Simulation summary

We ran hybrid DFT (HSE06) on interstitial H in amorphous In-Mg oxide (In:Mg = 5:1) (mean over samples) (remark: a learned potential made the glass; not checked against measurements; the RPA puts such levels lower in energy; some of its traps are shallow in r2SCAN, and may ionise in a larger cell) and found that its depth of the thermodynamic transition level ε(+1/-1) below the CBM, using the most stable site for each charge is -0.95 eV.
When one N atom replacing one O atom in amorphous Ga-Zn oxide (Ga:Zn atomic ratio 1:1) (on a threefold-coordinated O site with Ga (1.86, 1.87 Å) and Zn (1.93 Å) neighbors in the pristine host) is calculated with DFT (r2SCAN) (remark: a learned potential made the glass; not checked against measurements, and a related check on crystals missed; the RPA puts such levels lower in energy; one site in one model), the E<sub>c</sub> − ε(+/−) is 1.49 eV.
When self-trapped holes (a peroxide at charge +2) in amorphous In-Ga oxide (In:Ga = 1:5) (on atoms within a few Å of an O site at the top of the valence band, originally bonded to Ga at 1.85 Å, Ga at 1.90 Å, In at 2.23 Å) is calculated with DD-PBE0 (remark: a learned potential made the glass; not checked against measurements, and a related check on crystals missed; one site in one model), the E<sub>c</sub> − ε(2+/0) is 2.79 eV and the ε(2+/0) − E<sub>v</sub> is 1.66 eV.
When interstitial C in ZnTe in F-43m is calculated with r2SCAN+rVV10 with HSE06 band edges (remark: a lower state may be missing; spin-orbit coupling matters here, and is left out), the E<sub>c</sub> − ε(−/2−) is 0.46 eV.
We ran HSE06 (relaxed in HSE06) on a-In<sub>2</sub>O<sub>3</sub> with interstitial O (site where the 0 charge state forms a peroxide anion, each O coordinated to two In, at 2.12 and 2.20 Å for one O and 2.17 and 2.21 Å for the other) (remark: a learned potential made the glass; not checked against measurements, and a related check on crystals missed; one site in one model; includes a lasting rearrangement of the glass) and found that its E<sub>c</sub> − ε(0/−) is 0.33 eV, its E<sub>c</sub> − ε(−/2−) is 1.09 eV, its ε(0/2−) − E<sub>v</sub> is 1.44 eV, its ε(0/−) − E<sub>v</sub> is 1.81 eV and its ε(−/2−) − E<sub>v</sub> is 1.06 eV.
We ran DD-PBE0 on a-Ga-Zn-O (Ga:Zn = 1:2) containing an O_i defect (site adopting a peroxide structure at charge 0, where one O sits 1.94 and 1.94 Å from two Ga and the other 2.05 and 2.06 Å from two Zn) (remark: a learned potential made the glass; not checked against measurements, and a related check on crystals missed; a single hole may be bound too weakly; one site in one model; a lower form exists; includes a lasting rearrangement of the glass) and found that its E<sub>c</sub> − ε(−/2−) is 2.37 eV and its ε(−/2−) − E<sub>v</sub> is 1.64 eV.
When self-trapped holes (a peroxide at charge +2) in amorphous Ga-Zn oxide (Ga:Zn = 1:5) (on atoms within a few Å of an O site at the top of the valence band, originally bonded to Ga at 1.89 Å, Zn at 2.02 Å, Zn at 2.08 Å, Zn at 2.16 Å) is calculated with DD-PBE0 (remark: a learned potential made the glass; not checked against measurements, and a related check on crystals missed; one site in one model), the E<sub>c</sub> − ε(2+/0) is 1.94 eV and the ε(2+/0) − E<sub>v</sub> is 1.69 eV.
When F on O's site in amorphous InGaZnO4 (cooled at 270 K/ps) (at an O site originally bonded to Ga at 1.80 Å, In at 2.16 Å, In at 2.17 Å) is calculated with HSE06 (relaxed in HSE06) (remark: a learned potential made the glass; not checked against measurements; one site in one model; one of its charges may have a lower form; includes a lasting rearrangement of the glass), the E<sub>c</sub> − ε(+/−) is -0.40 eV.
We ran DD-PBE0 on a-In-Zn-O (In:Zn = 1:1) containing an O_i defect (site whose q = 0 relaxed structure is a peroxide, cation distances 1.96 Å (Zn) and 2.09 Å (Zn) for one O, 2.06 Å (Zn) and 2.13 Å (In) for the other) (remark: a learned potential made the glass; not checked against measurements, and a related check on crystals missed; one site in one model) and found that its E<sub>c</sub> − ε(0/2−) is 0.78 eV and its ε(0/2−) − E<sub>v</sub> is 1.75 eV.
We ran HSE06 (relaxed in HSE06) on O_i in a-In-Ga-Zn-O (In:Ga:Zn = 4:2:3) (at a site where it rests at charge 0 as a peroxide ion, with O bonded to In at 2.12 Å, In at 2.20 Å, In at 2.55 Å, and O bonded to Zn at 1.94 Å, In at 2.18 Å, Ga at 2.23 Å) (remark: a learned potential made the glass; not checked against measurements, and a related check on crystals missed; one site in one model; includes a lasting rearrangement of the glass) and found that its E<sub>c</sub> − ε(0/−) is 0.54 eV.
When O_i in a-In-Ga-Zn-O (In:Ga:Zn = 3:1:1) (site whose q = 0 relaxed structure is a peroxide, cation distances 1.99 Å (Zn) and 2.18 Å (In) for one O, 2.15, 2.24 and 2.64 Å (all In) for the other) is calculated with HSE06 (relaxed in HSE06) (remark: a learned potential made the glass; not checked against measurements, and a related check on crystals missed; one site in one model; includes a lasting rearrangement of the glass), the E<sub>c</sub> − ε(−/2−) is 1.04 eV, the ε(0/2−) − E<sub>v</sub> is 1.72 eV and the ε(−/2−) − E<sub>v</sub> is 1.19 eV.
We ran hybrid DFT (HSE06) on H<sub>i</sub> in ferroelectric LiNbO<sub>3</sub> (remark: a lower state may be missing; the carriers may be the host's own; a charge may not be stable; the host's gap is unsure; not checked against measurements) and found that its E<sub>c</sub> − ε(0/−) is 0.34 eV.
We ran DD-PBE0 on self-trapped holes (a peroxide at charge +2) in amorphous In-Ga-Zn oxide (In:Ga:Zn = 2:3:1) (located within a few Å of an O atom contributing to the VBM, whose bonds were originally 1.86 Å to Ga, 1.88 Å to Zn and 2.06 Å to In) (remark: a learned potential made the glass; not checked against measurements, and a related check on crystals missed; a single hole may be bound too weakly; one site in one model; a lower form of another sort isn't counted) and found that its E<sub>c</sub> − ε(2+/+) is 1.68 eV and its ε(2+/+) − E<sub>v</sub> is 1.94 eV.
When a-Ga<sub>2</sub>O<sub>3</sub> with interstitial O (where it rests as peroxide at charge 0, bond lengths O–Ga 1.93, 1.95 Å on one end and O–Ga 1.93 Å on the other) is calculated with HSE06 (relaxed in HSE06) (remark: a learned potential made the glass; not checked against measurements, and a related check on crystals missed; one site in one model; includes a lasting rearrangement of the glass), the E<sub>c</sub> − ε(0/−) is 1.29 eV, the E<sub>c</sub> − ε(−/2−) is 1.97 eV, the ε(0/2−) − E<sub>v</sub> is 2.07 eV and the ε(−/2−) − E<sub>v</sub> is 1.72 eV.
We ran hybrid DFT (HSE06) on Ti<sub>i</sub> in HfZrO<sub>4</sub> in No. 65 (remark: a lower state may be missing; less sure for a partly filled d or f shell; a charge may not be stable; the carriers may be the host's own; the host's gap may be too narrow; this method missed its lab check) and found that its E<sub>c</sub> − ε(−/2−) is 0.22 eV.
We ran DD-RSH-CAM on Ru<sub>i</sub> in tetragonal BaTiO<sub>3</sub> in No. 99 (remark: the perfect host is probably unstable at 0 K; a lower state may be missing; less sure for a partly filled d or f shell; this method missed its lab check) and found that its E<sub>c</sub> − ε(+/0) is 0.50 eV.
When oxygen vacancy in amorphous In–Ga–Zn–O (In:Ga:Zn = 1:1:2) (structure 4, 162 atoms per cell) is calculated with hybrid DFT (HSE06) (remark: a learned potential made the glass; not checked against measurements; the RPA puts such levels lower in energy), the depth of the thermodynamic transition level ε(+2/0) below the CBM, using the most stable site for each charge is 0.04 eV.
When interstitial O in amorphous In-Ga-Zn oxide (In:Ga:Zn = 5:1:6) (at a site where it rests at charge 0 as a peroxide ion, with O bonded to In at 2.17 Å, Zn at 2.21 Å, In at 2.55 Å, and O bonded to In at 2.13 Å, In at 2.38 Å, In at 2.41 Å) is calculated with HISS (remark: a learned potential made the glass; not checked against measurements, and a related check on crystals missed; one site in one model), the E<sub>c</sub> − ε(0/2−) is 1.09 eV and the ε(0/2−) − E<sub>v</sub> is 1.86 eV.
We ran DFT (r2SCAN) on H_i in a-In-Si-Zn-O (In:Si:Zn = 3:1:2) (structure 3, 145 atoms per cell) (remark: a learned potential made the glass; not checked against measurements; the RPA puts such levels lower in energy) and found that its position of the (+1/-1) defect level below the bottom of the conduction band (energetically most favourable site for each charge, hydride centres only at -1) is -0.75 eV.
We ran HISS on O_i in a-In-Ga-Zn-O (In:Ga:Zn = 4:1:1) (at a site where it rests at charge 0 as a peroxide ion, with O bonded to Ga at 2.00 Å, In at 2.26 Å, Zn at 2.30 Å, and O bonded to Zn at 1.99 Å, Ga at 2.03 Å, In at 2.28 Å) (remark: a learned potential made the glass; not checked against measurements, and a related check on crystals missed; one site in one model; includes a lasting rearrangement of the glass) and found that its E<sub>c</sub> − ε(0/2−) is 1.57 eV and its ε(0/2−) − E<sub>v</sub> is 1.69 eV.
We ran hybrid DFT (HSE06) on Co<sub>i</sub> in alpha-AlF<sub>3</sub> in No. 167 (remark: a lower state may be missing; less sure for a partly filled d or f shell; a charge may not be stable; the host's gap may be too narrow; this method missed its lab check) and found that its E<sub>c</sub> − ε(−/2−) is 0.13 eV.
When As<sub>i</sub> in ScAl<sub>7</sub>N<sub>8</sub> in No. 8 (alloy with ordered site occupancies) is calculated with hybrid DFT (HSE06) (remark: a lower state may be missing; the guest may have taken a host atom's site; the host's gap may be too narrow; not converged with the cell's size; this method missed its lab check), the E<sub>c</sub> − ε(−/3−) is 0.41 eV.
When interstitial O in amorphous In-Ga-Zn oxide (In:Ga:Zn = 5:1:3) (at a site where it rests at charge 0 as a peroxide ion, with O bonded to Zn at 2.03 Å, In at 2.18 Å, In at 2.65 Å, and O bonded to In at 2.10 Å, In at 2.16 Å) is calculated with DFT (r2SCAN) (remark: a learned potential made the glass; not checked against measurements, and a related check on crystals missed; the RPA puts such levels lower in energy; one site in one model), the E<sub>c</sub> − ε(0/2−) is 0.58 eV.
We ran hybrid DFT (HSE06) on a-In-W-O (In:W = 14:1) containing an H_i defect (structure 3, 156 atoms per cell) (remark: a learned potential made the glass; not checked against measurements; the RPA puts such levels lower in energy; the trap may ionise in a larger cell) and found that its depth of the thermodynamic transition level ε(+1/-1) below the CBM, using the most stable site for each charge is -0.98 eV.
When W<sub>Nb</sub> in zeta-Nb<sub>2</sub>O<sub>5</sub> is calculated with DD-RSH-CAM (remark: spin-orbit coupling matters here, and is left out; less sure for a partly filled d or f shell; a lower state may be missing), the E<sub>c</sub> − ε(+/0) is 0.79 eV and the E<sub>c</sub> − ε(0/−) is 0.30 eV.